compound; symmetry; case; method; remark; result
SiH₂I₂ on a C54 TiSi₂(131) surface terminated by both Si and Ti atoms (indexed with a < b < c); -; -; r2SCAN+rVV10//rev-vdW-DF2; "the same calculation in rev-vdW-DF2 missed its lab check on binding energies; an adsorbate has partly split; some starts fell apart, so it may be short-lived"; "harmonic free energy of adsorption at 10 Pa (200 °C) -0.94 eV; harmonic free energy of adsorption at 10 Pa (300 °C) -0.68 eV; harmonic free energy of adsorption at 10 Pa (400 °C) -0.41 eV"
amorphous HfO₂ on an amorphous SiO₂ substrate; -; "Si atom (bonded to 3 O at 1.58 to 1.62 Å and 1 F at 1.63 Å; bonded to the added F; 1.4 Å into the amorphous SiO2 from the interface) at an O vacancy with added F (charge +1; 0.1 Å into the amorphous HfO2 from the interface) in a stack"; r2SCAN ΔSCF on HSE06 geometries; "atoms' shifts narrowly missed their lab check; one small model of the interface; the frozen core made Si's shifts 12% too large in test molecules"; core-level Si 2p binding-energy shift (relative to the mean line inside the amorphous SiO2 without the defect) 1.32 eV
LiF(100) facet; -; reaction Li* + F* + Sn(acac)2(g) → Li vacancy + Li(acac)(g) + SnF(acac)(g) at a top Li atom (originally bonded to 5 F), 1.18 nm² surface cell; rev-vdW-DF2//r2SCAN+rVV10; r2SCAN+rVV10 missed its lab check on which materials etch; overall reaction energy per atom removed 2.90 eV
reaction IrO(chd)* → Ir(chd)* + O* on Ir(111); -; chd: 1,3-cyclohexadiene; optB88-vdW//rev-vdW-DF2; this method puts whole depositions too far uphill; reaction energy (each species adsorbed separately) -0.22 eV
ZrO₂ (polar orthorhombic, No. 29) doped with Mg and Ta on 3.12% and 6.25% of the cation sites respectively; -; zero stress, single Zr₂₉Ta₂MgO₆₄ SQS, single domain, axis 1 ∥ long axis, axis 3 ∥ P (fluorite reference); r²SCAN; not checked against measurements; "piezoelectric constant e33 -1.53 C/m²; piezoelectric constant e31 -2.20 C/m²; piezoelectric constant e32 -1.92 C/m²; piezoelectric constant e15 -0.34 C/m²; piezoelectric constant e24 0.73 C/m²"
indium gallium oxide (amorphous, 1 In per 5 Ga); -; "Ga atom (neighbours O at 1.84, 1.86, 1.87 and 1.89 Å; nearest metal Ga at 3.08 Å; 4.4 Å from the defect) at an O vacancy (charge +1; the missing O was bonded to 1 In and 2 Ga; nearest metals Ga at 1.6 Å, Ga at 1.7 Å, In at 2.6 Å, Ga at 3.3 Å and In at 3.7 Å)"; r²SCAN; "not checked against measurements; a learned potential made the glass; this method's Ga and In couplings were 30 to 70% too small in two measured radicals; the isotropic part lacks core polarization; this form is never the stable one in HSE06"; "isotropic ⁶⁹Ga hyperfine coupling 90.3 MHz; principal ⁶⁹Ga hyperfine value (smallest in size) 86.6 MHz; principal ⁶⁹Ga hyperfine value (middle in size) 87.2 MHz; principal ⁶⁹Ga hyperfine value (largest in size) 97.1 MHz"
gaseous RuI(CO)3; -; name: tricarbonyliodoruthenium; ωB97X-D3(BJ); -; "zero-point energy 0.702 eV; lowest harmonic wavenumber 42 cm-1; highest harmonic wavenumber 2248 cm-1"
electron-induced dipolar dissociation of gaseous TiF₂(NH₂) into F⁻ and TiF(NH₂)⁺; -; -; r2SCAN-D4//ωB97X-D3(BJ); not checked against measurements; thermochemical threshold energy at 0 K 10.32 eV
bare W(110); -; "reaction HfCp2Cl2 → C10H9Cl2Hf* + H* (by C-H scission; HfCp2Cl2 = dichlorobis(cyclopentadienyl)hafnium) at a full inhibitor layer of bis(dimethylamino)dimethylsilane (bound by SiMe2(NMe2)2 → SiC4H12N* + C2H6N*; 1.3 per nm²), 1.48 nm² cell"; r2SCAN+rVV10; the inhibitors move aside, over an unknown barrier; "Bader charge of the reacting C atom at the transition state -0.31 e; Bader charge of the reacting H atom at the transition state -0.10 e"
gas-phase dissociation Fe(OH)(Me-amd) → Fe(OH) + Me-amd; -; Me-amd: N,N'-dimethylacetamidinato; r2SCAN-D4//ωB97X-D3(BJ); "not checked against measurements; a ground state's spin is unsure"; bond dissociation energy at 0 K 3.94 eV
YAu2; I4/mmm; -; r²SCAN; not checked against measurements; "product ρλ of resistivity and mean free path (constant mean free path, along a) 17.2 ×10⁻¹⁶ Ω m²; product ρλ of resistivity and mean free path (constant mean free path, along c) 13.8 ×10⁻¹⁶ Ω m²; product ρλ of resistivity and mean free path (constant mean free path, averaged over directions) 15.9 ×10⁻¹⁶ Ω m²"
polar orthorhombic Hf₀.₅Zr₀.₅O₂ containing Ge on 3.12% of cation sites and uncompensated V_O on 3.12% of O sites; -; cell relaxed to zero stress, single Zr₁₆Hf₁₅GeO₆₂ SQS, all units switched together via the tetragonal structure; r2SCAN+rVV10; -; "volume per cation site (at the transition state) 33.65 Å³; computed band gap (at the transition state) 1.88 eV"
sulfur grain-boundary diffusion along the CSL Σ5 (210)[001] symmetric tilt boundary in face-centred cubic copper; -; -; RPBE; the same calculation in r2SCAN missed its lab check; "activation energy including any defect formation (along [001]) 0.64 eV; activation energy including any defect formation (along [1-20]) 1.08 eV; activation energy in the easiest direction minus the bulk's -0.64 eV; activation energy in the easiest direction minus the bulk's, plus the segregation energy -1.61 eV"
gallium zinc oxide (amorphous, 1 Ga per 2 Zn); -; Zn atom (bonded to 5 O at 1.94 to 2.45 Å), pristine structure from quench run 1; HSE06 on r2SCAN geometries; "such values missed their lab check; a learned potential made the glass"; quadrupole coupling C_Q of ⁶⁷Zn -14.3 MHz
indium zinc oxide (amorphous, 1 In per 2 Zn); -; "In atom (bonded to 6 O; 3.83 Å from the defect) at an O vacancy (charge +2; the missing O was bonded to 3 In and 2 Zn; nearest metals Zn at 2.2 Å, In at 2.4 Å, In at 2.4 Å, Zn at 2.4 Å and In at 2.6 Å)"; HSE06 on r2SCAN geometries; "such values missed their lab check, which had only other elements; a learned potential made the glass"; quadrupole coupling C_Q of ¹¹⁵In 70 MHz
elemental silver; Fm3̄m, No. 225; suspended (100)-oriented film, 0.62 nm in thickness,, number of atomic layers N = 3; PBEsol on rescaled r2SCAN geometries; -; density of states at the Fermi level 0.311 states/(eV atom)
diamond cubic elemental silicon; Fd3̄m, No. 227; Al-vacancy complex (Al_Si–V_Si), charge +1, atom: Al with 6 Si at 2.77 to 2.83 Å, part of the defect; HSE06 ΔSCF on r2SCAN geometries; "such values missed their lab check, which had only other elements; HSE06 may give another structure; one k-point can split like atoms by about 0.3 eV"; core-level Al 2p binding-energy shift (relative to Al on Si's site at charge -1) 2.18 eV
electron-impact cracking of SiF₂ClBr gas to SiF₂Br⁺ + Cl + 2e⁻; -; -; r2SCAN-D4//ωB97X-D3(BJ); not checked against measurements; thermochemical threshold energy at 0 K 13.27 eV
neutral Cr atom interacting with a neutral Zn atom in vacuum; -; head-on impact, CM-frame energies, lowest electronic state obtained; scalar-relativistic PBE0; not checked against measurements; "distance of closest approach (at 1000 eV) 0.525 Å; distance of closest approach (at 3000 eV) 0.3697 Å"
neutral Sc atom interacting with a neutral Se atom in vacuum; -; lowest-energy spin-unrestricted solution found; scalar-relativistic r2SCAN; -; expectation value of S² (2 Å apart) 0.75
individual Ru ad-atom on Ru(0001) whose topmost layer has one in four atoms replaced by Sb; -; -; RPBE; "not checked against measurements; functionals disagree on its spin; the added element's arrangement is assumed"; "hopping diffusion barrier in the easiest direction 0.587 eV; barrier for exchange with a surface atom 0.651 eV"
Nb/N co-doped CaTiO₃ perovskite (1 Nb replacing Ti and 1 N replacing O per 8 f.u.); -; most stable configuration found, fully relaxed, P1 symmetry, pseudocubic a ≤ b ≤ c; PBEsol; not checked against measurements; "lattice constant a 3.806 Å; lattice constant b 3.820 Å; lattice constant c 3.847 Å; volume per formula unit 55.92 Å³; mean bond angle at the anions that join octahedra 153.1 degrees; largest deviation of a cell angle from 90° 1.1 degrees"
Bi₃Se₄; R3̄m, No. 166; r²SCAN geometry; PBEsol + Boltzmann transport with a constant relaxation time; "the same calculation in r2SCAN missed its lab check on Hall coefficients for a constant mean free path; without dispersion, so weakly bound layers or chains may lie too far apart; so anisotropic that a polycrystal's value can lie far from the mean"; "ordinary weak-field Hall coefficient at 295 K (negative if electron-like) (field along a) -16.3 ×10⁻¹⁰ m³/C; ordinary weak-field Hall coefficient at 295 K (negative if electron-like) (field along c) 10.3 ×10⁻¹⁰ m³/C; ordinary weak-field Hall coefficient at 295 K (negative if electron-like) (averaged over directions) -7.39 ×10⁻¹⁰ m³/C"
dissociative ionization of gaseous Fe(CO)₄ to Fe(CO)₃⁺ + CO + 2e⁻ by electron impact; -; -; ωB97M-V//ωB97X-D3(BJ); "not checked against measurements; unsure, as CCSD(T) disagrees; a ground state's spin is unsure"; thermochemical threshold energy at 0 K 7.89 eV